Computed values

HfMn<sub>3</sub>Ga<sub>8</sub> (space group P3m1), at p = 1.5 GPa by WC => net magnetization 0.84 μB/atom
ScPdSn (space group P-62m), +2% [0001] uniaxial strain, lateral dimensions fixed by AM05 => electronic density of states near the Fermi level (within about 0.2 eV) 0.384 states/eV per atom